First-principles data

Compound  Symmetry  Case  Functional  Remark  net spin within the atom's Voronoi cell [electrons]
diamond cubic silicon  Fd-3m  substitutional Ti impurity, charge -1, spin 1/2, about D2d symmetry, nucleus: Ti with 4 Si at 2.50 Å, part of the defect and with the most spin  PBEsol on HSE06 geometries  sensitive to the k-mesh  0.423
4H-silicon carbide  P6₃mc  Co at an interstitial site, 4H polytype, charge +1, spin 1, about C3v symmetry, nucleus: Si with 4 C at 1.87 to 1.88 Å, 3.96 Å from the atom with the most spin, mean of 3 alike  r²SCAN on HSE06 geometries  -  0.018